Computed values

Ti4ZnBi2 intermetallic [I4/mcm] by r2SCAN -> site moments (Ti) 0.93 μB, site moments (Bi) -0.07 μB